Calculated properties

formula & space group & system & method & remark & result \\
\hline
4H-SiC(0001) with hydrogen surface termination & - & neutral P atom on C's site, 0.98 nm² supercell & r²SCAN+rVV10 & a state is metallic, and so sensitive to the k-mesh & change in the cell's outward dipole (with P in the second atomic layer, from the slab with P in the sixth atomic layer) 0.19 e Å; change in the cell's outward dipole (with P in the fourth atomic layer, from the slab with P in the sixth atomic layer) 0.07 e Å \\
AlF* + H* → Al* + HF* on the Ru(0001) surface & - & - & RPBE//rev-vdW-DF2 & only an estimate, as no saddle converged; the top lies below the separated reactants or products & ETS − EIS, with the reactants adsorbed separately as the initial state 2.35 eV \\
gas-phase DEA reaction BF2I + e⁻ → BFI + F⁻ & - & - & B2GP-PLYP-D3(BJ)//ωB97X-D3(BJ) & not checked against measurements & minimum energy thermochemically required for the reaction at 0 K 3.69 eV \\
a-InGaZnO4 cooled at a rate of 3 × 10¹² K/s & - & Zn atom (neighbours O at 1.94, 1.99 and 2.01 Å; H at 1.69 Å; nearest metal Zn at 2.88 Å; 1.69 Å from the defect) at interstitial H (charge -1; as H on metal; nearest metals Zn at 1.7 Å, Zn at 1.9 Å, In at 2.2 Å, Ga at 2.7 Å and Ga at 3.1 Å) & LAK ΔSCF on r²SCAN geometries & not checked against measurements; a learned potential made the glass; usually not the lowest form at this charge; includes a lasting rearrangement of the glass; without the cell's charged background, about 0.2 eV higher per unit of positive charge & Zn 2p chemical shift in binding energy, referenced to the average of all Zn sites in the defect-free film 0.12 eV \\
bare buckled-dimer Ge(100), p(2×2) cell, following fluorine adsorption to 7.8 × 10¹⁴ cm⁻² & - & removal of one surface atom as GeF(g), 1.28 nm² surface cell & r²SCAN+rVV10 & not checked against measurements; a rebuilt layer, which a real surface needn't reach; an upper bound & energy cost of removal at the easiest site found, with any ligands abstracted from the surface 4.04 eV \\
a-In–Ga–Zn–O with cation ratio In:Ga:Zn = 1:1:4 & - & O atom (neighbours Zn at 1.91 Å (which has 4 O), Zn at 1.94 Å (4 O), Zn at 1.95 Å (3 O), Zn at 2.09 Å (4 O); 3.51 Å from the defect) at an O vacancy (charge +1; the missing O was bonded to 4 Zn; nearest metals Zn at 1.9 Å, Zn at 2.1 Å, Zn at 2.3 Å, Zn at 3.1 Å and In at 3.5 Å) & r2SCAN meta-GGA & a learned potential made the glass; this form is never the stable one in HSE06 & s-like net spin within the atom's PAW radius 0.004 electrons; on-site p spin magnetisation within the PAW radius 0.040 electrons \\
vacant O site in amorphous Ga–Zn oxide (Ga:Zn = 1:1) & - & O site coordinated to 3 Ga, mean of 3 sites & HSE06 hybrid DFT & a learned potential made the glass; probably too shallow; leaves out levels buried in the valence band & filled KS defect level vs. CBM, q = 0 -2.32 eV \\
bare Cu(111) & - & bis(dimethylamino)dimethylsilane adsorbed, 0.88 nm² cell & rev-vdW-DF2//r²SCAN+rVV10 & this method missed its lab check on desorption & E_ads of the molecule (negative = bound) -0.77 eV \\
a-In–Ga–Zn–O with cation ratio In:Ga:Zn = 2:1:1 & - & Ga atom (bonded to 4 O; 3.54 Å from the defect) at interstitial H (charge +1; as a hydroxyl; nearest metals In at 2.4 Å, In at 2.5 Å, Ga at 2.6 Å, In at 2.8 Å and In at 3.0 Å) & r2SCAN meta-GGA & not checked against measurements; a learned potential made the glass; without the cell's charged background, about 0.2 eV higher per unit of positive charge; with the core hole its sign may differ & initial-state Ga 1s core-level shift (CLS) from the mean Ga binding energy in the defect-free film -0.20 eV; initial-state contribution to the Ga 1s binding energy shift, referenced to the same atom with no defect present 0.01 eV \\
aqueous cleavage of the Si-O bond of Si(C3H7)(OH)2-OSiH3 (a cluster model of a low-k film or a silane's monolayer) by water & - & alternative associative route rather than the lowest found, in neat water with 3 additional explicit waters & PBE0-D3(BJ)/SMD//B3LYP-D4 & this method missed its lab check & effective activation Gibbs energy at 25 °C (maximum rise above the lowest preceding minimum, reactants included) 111.0 kJ mol⁻¹ \\
gaseous GeCl3(NiPr2) & - & - & PBE0-D3(BJ) & - & shortest Ge–Cl bond distance between the central atom and a ligand 2.133 Å; r_max(Ge–Cl), central atom to ligand 2.149 Å; d(Ge-N), centre to ligand 1.789 Å; intrinsic atomic orbital charge on the central Ge 1.09 e; net atomic charge of the central germanium atom by Bader partitioning 2.04 e \\
reaction Pt(CH3)3(Cp)* → Pt(CH3)2(Cp)* + CH3* on Si-terminated PtSi(011) (axes b < a < c) & - & - & harmonic transition-state theory on rev-vdW-DF2 & this method missed its lab check on barriers & log10 of the forward rate constant in s⁻¹ at 200 °C 8.5; log10 of the forward rate constant in s⁻¹ at 300 °C 9.2; log10 of the forward rate constant in s⁻¹ at 400 °C 9.6; lg(k_rev/s⁻¹) at 300 °C, site-normalised, unit coverages -15.6; log10 of the reactive sticking coefficient at 300 °C -1.9 \\
β-Ga2O3 & C2/m & Y on Ga's site, octahedral Ga site, neutral, 1e20 defects/cm³ & r²SCAN + T-matrix and Boltzmann transport & this method missed its lab check; the longest shear waves are probably too slow & average defect scattering rate of 1 THz phonons from mass contrast alone 0.0063 ns⁻¹ \\
gas-phase dissociation Hf(NMe2)2(OH)⁺ → Hf(NMe2)2⁺ + OH & - & - & ωB97M-V//ωB97X-D3(BJ) & not checked against measurements & energy change on dissociation at 0 K 5.68 eV \\
gas-phase dissociative ionization e⁻ + MeOH → OCH3 + H⁺ + 2 e⁻ & - & parent molecule: methanol & r²SCAN-D4//ωB97X-D3(BJ) & - & minimum energy thermochemically required for the reaction at 0 K 17.76 eV \\
a-In–Ga–Zn–O with cation ratio In:Ga:Zn = 4:1:1 & - & In atom (bonded to 5 O at 2.08 to 2.25 Å), pristine, quenched model 2 & LAK on r²SCAN geometries & such values missed their lab check, which had only other elements; a learned potential made the glass; the sign means little, as η is near 1 & C_Q (e²qQ/h) of ¹¹⁵In -134 MHz \\